PBEsol predicts that the band of the rock of CH3 bonded to N (mixed with the umbrella of CH3 bonded to Si; the highest in wavenumber of 4 such; one mode per cell) at the reacting site before the step O-H* + O-SiMe2(NMe2)* → (O)2SiMe2* + HNMe2 (earlier: SiMe2(NMe2)2 binds at O-H and loses NMe2 as HNMe2) on OH-terminated amorphous InGaZnO<sub>4</sub> (6.9 OH nm⁻²) (1.2 nm² per periodic cell) (remark: not checked against measurements; one small patch, and a learned potential made the glass; rough, from few k-points) has a per-cell infrared absorption intensity summed over x and y in the surface plane of 18 km/mol.

HISS gives a Si dangling bond (backed by three C) with B in place of the Si near the interface of SiO2 on the polar faces of 4H-SiC (model 3) (0.7 Å into the 4H-SiC from interface 1, the Si face, (0001), of 4H-SiC against SiO2) (remark: one site in one model; not checked against measurements) a passivation reaction energy (negative if exothermic) exchanging atoms with α-rhombohedral B and Si (Fermi level at mid-gap of 4H-SiC) of -0.26 eV.

r²SCAN+rVV10//rev-vdW-DF2 predicts that the reaction SiH3CH3* → SiH2CH3* + H* on Si-terminated Mo3Si(110) precovered with 3.7 PF3 per nm² (1.35 nm² cell) (remark: the same calculation in rev-vdW-DF2 missed its lab check on clean surfaces' barriers; the saddle has no imaginary mode on a rigid slab; the layer rearranges into a higher form than its reference, and a lower one may exist) has a transition-state energy referenced to the vapor-phase reactant of -1.04 eV and a coverage-induced shift of the transition-state energy from its clean-surface value, both relative to the gas phase of 0.25 eV.

r2SCAN predicts that Hf on Ge's site next to P on Ge's site in alpha-quartz GeO2 in P3121 (charge +1, C1 symmetry, local vibrational mode: the 7th highest of 9, mostly of atoms other than the defect's P, in a phonon gap) (remark: its lab check passed, but had no case like this) has a ν<sub>harm</sub> of 413 cm⁻¹.

r²SCAN ΔSCF on r²SCAN+rVV10 geometries predicts that an F atom (bonded to Hf; one of 2 alike) of intact adsorbed HfF4 on pristine cobalt (0001) substrate (areal coverage of 1.19 per square nanometer) (remark: its lab check passed, but had no case like this) has a F 1s binding energy (referenced to the Fermi level, calibrated to one measured line) of 684.50 eV.

B3LYP-D4/C-PCM with no outer waters gives the [Ce(C<sub>3</sub>H<sub>2</sub>O<sub>4</sub>)<sub>2</sub>(OH)(H<sub>2</sub>O)<sub>2</sub>]²⁻ anion in water (distorted pentagonal bipyramidal, doublet, ligand bound by 4 carboxyl O; ligand, in any protonation state: malonate) a maximum harmonic vibrational wavenumber of 3866 cm⁻¹.

DD-PBE0 on HSE06 geometries gives a Zn–F defect pair (Zn<sub>Ga</sub>–F<sub>i</sub>) in wurtzite GaN in P6<sub>3</sub>mc, hexagonal (charge -1, spin 1/2, about Cs symmetry, nucleus: Ga with 4 N at 1.95 to 1.96 Å, 2.68 Å from the atom with the most spin) (remark: the isotropic part lacks core polarization) an isotropic hf interaction constant a of ⁶⁹Ga of -24.8 MHz and an anisotropic part (A∥ − a<sub>iso</sub>)/2 of the ⁶⁹Ga hyperfine interaction of 0.77 MHz.

r2SCAN predicts that one monolayer of Sn<sub>2</sub>STe in the SnS structure type, oriented with Sn,S above and Sn,Te below (diagonal polar variant, own equilibrium lattice constants) (remark: not checked against measurements; the gap closes away from the polar form, so it's sensitive to the k-mesh) has an energy difference ΔE relative to the polar phase of 64.02 meV per 4-atom cell.

RPBE on r²SCAN+rVV10 geometries gives a shorted metal-ferroelectric-metal structure of Pca2_1 ZrO<sub>2</sub>(001) with Mo(110) as top and bottom electrodes (8 cation planes thick, bcc Mo strained to fit the film, abrupt single-domain model, polarization counted from cubic fluorite, with 1/2 O removed for each outermost cation at its top interface, polarized toward the top interface) (remark: not checked against measurements; includes any change in the interface's reconstruction) a reduction energy of the stoichiometric interface (relative to O<sub>2</sub> at 0 K, uncorrected) of 3.85 eV per O removed.

rev-vdW-DF2 gives O<sub>3</sub> on Rh(111) with 2.5 Me-amd nm⁻² preadsorbed (1.57 nm² cell, Me-amd: N,N'-dimethylacetamidinate) (remark: includes a transfer of charge that depends on the cell, and is probably overstated; an adsorbed state may be short-lived; only a state on top of the layer, and a chemisorbed one may have been missed; it may split as it lands) a max. O-O bond length (adsorbate) of 1.34 angstrom.

HSE06 predicts that interstitial H near the interface of pseudomorphic Al0.5Ga0.5N on GaN(0001) (2.7 Å into the GaN from interface 1, the Ga face, (0001), of GaN against Al0.5Ga0.5N, bonded to 1 N at charge +1, bonded to 3 Ga at charge -1) (remark: one site in one model; a metastable level; its depth differs with its charge; this method missed its lab check) has a Fermi level position above the GaN VBM where the stable charge state changes between 0 and -1 of 1.99 eV, an E<sub>c</sub> − E(0/-1), GaN of 1.22 eV, a Fermi level position above the Al<sub>0.5</sub>Ga<sub>0.5</sub>N VBM where the stable charge state changes between 0 and -1 of 2.40 eV and an E<sub>c</sub> − E(0/-1), Al<sub>0.5</sub>Ga<sub>0.5</sub>N of 1.75 eV.

r²SCAN+rVV10 predicts that the reaction O-H* + Al2Cl6 → O-Al2Cl5* + HCl (first ligand exchange) on hydroxylated α-Al2O3(0001), with 15.3 bridging OH per nm² (1.37 nm² cell) (remark: this method missed its lab check on barriers; a barrierless path may exist; a higher saddle may lie on the way; other bonds change too) has an E(TS) − E(adsorbed products) of 0.59 eV.

LDA predicts that Zn and Hf co-doped wurtzite AlN (8.33% and 8.33% of cation sites, respectively) ((0001) film with ε<sub>xx</sub> = ε<sub>yy</sub> = +1% in the film plane, one Al<sub>40</sub>Zn<sub>4</sub>Hf<sub>4</sub>N<sub>48</sub> SQS supercell, all dipoles reversed together via the layered hexagonal structure) (remark: the same calculation in r2SCAN+rVV10 missed its lab check; real films switch at far lower fields) has an intrinsic coercive field from max. dE/dP along the path, forward switching of 24.9 MV/cm and a backward intrinsic coercive field (maximum-slope estimate from the switching path) of 25.0 MV/cm.

HSE06 gives interstitial C in diamond-cubic Ge in Fd-3m (at the measured lattice, charge +1, spin 1/2, about C2v symmetry, nucleus: C with 3 Ge at 1.86 to 1.95 Å, part of the defect and with the most spin) a smallest-magnitude principal value of the ¹³C hyperfine tensor of 32.4 MHz, a ¹³C hyperfine tensor eigenvalue with the second-largest absolute value of 32.8 MHz, a ¹³C hyperfine tensor eigenvalue with the largest absolute value of 208 MHz and a core spin-polarisation contribution to the ¹³C Fermi contact term of -70.1 MHz.

ωB97X-D3(BJ) predicts that gaseous CoEt(CO)4⁻ (doublet, rearranged, anion of: tetracarbonyl(ethyl)cobalt) has a vibrational zero-point energy of 2.676 eV.

ωB97X-D3(BJ) gives the gas-phase protolysis WO(NH2)3F + NH3 → WO(NH2)4 + HF an entropy of reaction at 298 K and 1 bar of -2.1 J/(mol K) and a ΣZPE(products) − ΣZPE(reactants) of -4.7 kJ/mol.

PBEsol ΔSCF on HSE06 geometries predicts that an In atom (bonded to 1 N at 2.07 Å and 4 O at 2.12 to 2.21 Å; bonded to the added N; 1.2 Å into the amorphous InGaZnO4 from the interface) at an O vacancy with 2 N in place of 2 O beside it (charge 0; 2.6 Å into the amorphous InGaZnO4 from the interface) in a stack of amorphous SiO<sub>2</sub> on an amorphous InGaZnO<sub>4</sub> substrate (structural model 2) (remark: atoms' shifts narrowly missed their lab check; one small model of the interface; includes a wider rearrangement of the stack; atoms move off their sites) has a change in the same atom's In 3d binding energy on introducing the defect of -0.30 eV, a contribution of initial-state effects to the indium 3d XPS shift compared with the same atom without the defect of -0.16 eV and a final-state component of the In 3d CLS vs. the same atom in the defect-free cell of -0.14 eV.

HSE06 gives a Cd–O defect pair (CdGa–OP) in zinc-blende GaP in F-43m, cubic (charge -1, spin 1/2, about C3v symmetry, nucleus: P with 4 Ga at 2.36 to 2.38 Å, 6.08 Å from the atom with the most spin, mean of 6 alike) (remark: this charge is never the stable one; probably depends on the cell's size) an atomic spin population (Voronoi partitioning) of 0.009 electrons, an integrated s spin density inside the atomic PAW sphere of 0.003 electrons and a site-projected net spin of p character (PAW sphere) of 0.002 electrons.

optB88-vdW on rev-vdW-DF2 geometries gives an ordered monolayer of the amine C10H6F17N (R-NH2 → RNH2*, R = 1H,1H,2H,2H-perfluorodecyl) on bare Ta(110) (3.26 molecules per nm², 1 per cell) (remark: not checked against measurements) an average reaction energy per adsorbate (uncoated surface and gas as reference, negative = favourable) of -2.14 eV.

PBEsol predicts that diffusion of the N<sub>O</sub>-V<sub>O</sub> complex in bixbyite Y<sub>2</sub>O<sub>3</sub> (path: the lowest for long-range travel, charge -1) (remark: a rival form or path lies close; not checked against measurements) has a lowest principal value of the migration dipole tensor, P<sub>saddle</sub> − ⟨P<sub>ground</sub>⟩ with the ground state averaged over its orientations (positive when it dilates the lattice) of -2.1 eV, an intermediate principal component of the activation elastic dipole, saddle point minus orientation-averaged ground state (positive if it expands the crystal) of 2.0 eV and a max. principal value of the migration dipole tensor, transition state minus orientational average of the ground state (> 0 for expansion) of 5.3 eV.

HSE06 predicts that La-site Ge (GeLa) in hexagonal La<sub>2</sub>O<sub>3</sub> in P-3m1, trigonal (net spin moment: 1 μB for charge 0, 0 μB for charge -1, metastable defect configuration for charge 0) (remark: one charge is never the lowest (negative U)) has a mass-weighted lattice relaxation ΔQ between the 0 and -1 charge states of 2.97 amu^½ Å and a maximum atomic displacement between charge states 0 and -1 of 0.29 angstrom.

a collision-limit estimate on r²SCAN-D4//PBE0-D3(BJ) with Lindemann falloff gives the gas-phase reaction Co(Me-amd)2 → Co(Me-amd) + Me-amd (Me-amd: N,N'-dimethylacetamidinate) (remark: not checked against measurements; a ground state's spin is unsure) a log10 of the upper limit to the rate constant in s⁻¹ at 300 °C in 100 Pa of N<sub>2</sub> of -14.8.

r2SCAN gives wurtzite Al0.67Sc0.33N with Mg on 4.17% of the cation sites and Ti on 4.17% of the cation sites (stress-free, one quasi-random Al28Sc16Ti2Mg2N48 cell, uniform polarization reversal through the layered hexagonal structure) (remark: the same calculation in r2SCAN+rVV10 missed its lab check; real films switch at far lower fields) an intrinsic coercive field from max. dE/dP along the path, forward switching of 10.2 MV/cm and a backward intrinsic coercive field (maximum-slope estimate from the switching path) of 9.6 MV/cm.

r2SCAN predicts that an O vacancy with added N near the interface of amorphous HfO2 on amorphous InGaZn4O7 (2.7 Å into the amorphous InGaZn4O7 from interface 1) (remark: one site in one model; the glass itself may hold the carrier; the defect moves or rebonds away from this site; includes a wider rearrangement of the stack; an unsure charge correction; its depth differs with its charge; the same calculation in HSE06 missed its lab check) has a thermodynamic charge-state transition energy (+4/0) measured from the valence band top of amorphous InGaZn<sub>4</sub>O<sub>7</sub> of 1.17 eV and a thermodynamic charge-state transition energy (+4/-1) measured from the valence band top of amorphous InGaZn<sub>4</sub>O<sub>7</sub> of 1.17 eV.

RPBE ΔSCF on r²SCAN+rVV10 geometries gives a surface Mo atom (bonded to 10 Mo, and to C and Hf of the adsorbate; 0.1 Å above the adsorbate-free surface's top heavy atom) beside intact adsorbed Hf(MeCp)2Me(OMe) on pristine molybdenum (110) substrate (areal coverage of 0.65 per square nanometer) (remark: its lab check passed, but had no case like this; partly dissociated, with a bond stretched by over 18%; at best metastable, as a reacted form is lower) a Mo 3d5/2 binding energy (referenced to the Fermi level, calibrated to one measured line) of 227.70 eV and a Mo 3d5/2 core-level shift with respect to the substrate line of -0.19 eV.

HISS predicts that a Ge–Pt defect pair (GeSi–PtSi) in c-Si (net spin moment: 0 μB for charge +2, 1 μB for charge +1) (remark: the pair isn't bound at some charges; from an extrapolated curve; such barriers missed their lab check, and real ones can be far lower) has a height of the crossing point above the initial-state minimum in the configuration coordinate diagram, electron capture at q = +2 of 2.04 eV.

PBEsol gives the band of the C-C stretch of CH3 bonded to C (mixed with the rock of CH3 bonded to C; the lower in wavenumber of 2 such; one mode per cell) at the reacting site after the step OH* + EtSH → SEt* + H2O on hydroxylated m-HfO<sub>2</sub>(-111) surface (OH coverage: 2.3 nm⁻² terminal, 2.3 nm⁻² bridging) (1.3 nm² per periodic cell) (remark: such values missed their lab check in r2SCAN+rVV10; the product may have lower forms) a ν̃_harm of 955 cm⁻¹.

DD-r²SCAN gives a C–vacancy defect pair (CSi–VSi) in 4H-SiC (one Si(h) and one Si(k) site, total magnetic moment 0 μB in charge state 0 and 1 μB in charge state -1, metastable configuration for charge -1) (remark: the spin is unsure; may be a broken-symmetry spin state; such values missed their lab check) a vertical emission energy for radiative electron capture at charge state 0 of 1.41 eV, a vertical optical ionization energy, electron to the conduction band, initial charge state -1 of 2.11 eV, a vertical emission energy for radiative hole capture at charge state -1 of 1.40 eV and a vertical absorption energy for exciting a valence band electron to the defect at charge 0 of 2.09 eV.

optB86b-vdW on r²SCAN geometries predicts that Cr<sub>i</sub> diffusion in TiTaN<sub>2</sub> in I4<sub>1</sub>/amd, tetragonal (atomically ordered alloy) (remark: not checked against measurements) has an activation energy for migration in the [100] direction of 0.64 eV, a migration energy for three-dimensional diffusion of 0.65 eV and a solution energy at the highest saddle point, relative to bulk Cr of 6.85 eV.

RPBE//rev-vdW-DF2 predicts that SiHI<sub>2</sub> adsorbed on Si-terminated NbSi<sub>2</sub>(10-12) precovered with 9.1 Cl per nm² (slab cell with a surface area of 1.53 nm²) (remark: the same calculation in rev-vdW-DF2 missed its lab check on clean surfaces; the surface itself rearranges; the layer rearranges into a higher form than its reference, and a lower one may exist; an adsorbed state may be short-lived; the layer has a lower arrangement that the search missed; the search may have missed a lower arrangement of the layer; may include a further rebuilding of the surface) has a change in adsorption energy relative to the clean surface (positive = weaker binding) of 1.44 eV.

r2SCAN predicts that Ni substituting for Si at the coincidence interface of C54 TiSi2(001) with Si-terminated 3C-SiC(111) (substituting for Si 1.1 Å from the interface plane, one solute atom per 0.59 nm², matched at 3:7 surface cells, rotated by 10.7°, SiC strained by 1.6% and 1%, with a the shortest axis and c the longest) (remark: not checked against measurements; an idealized interface, with no sites tried inside the SiC) has a segregation energy from substitutional solution in the TiSi<sub>2</sub> bulk (negative when the solute is bound) of -1.63 eV.

PBEsol ΔSCF on HSE06 geometries gives an O atom (bonded to 3 Al at 1.72 to 1.82 Å; 2.3 Å from the defect's centre; 2.6 Å into the amorphous Al2O3 from the interface) at an O vacancy (charge 0; 4.2 Å into the amorphous Al2O3 from the interface) in a stack of non-crystalline ZrO<sub>2</sub> layer over a non-crystalline Al<sub>2</sub>O<sub>3</sub> underlayer (remark: atoms' shifts narrowly missed their lab check; one small model of the interface) a change in the same atom's O 1s binding energy on introducing the defect of 0.02 eV, a contribution of initial-state effects to the oxygen 1s XPS shift compared with the same atom without the defect of 0.26 eV and a final-state component of the O 1s CLS vs. the same atom in the defect-free cell of -0.24 eV.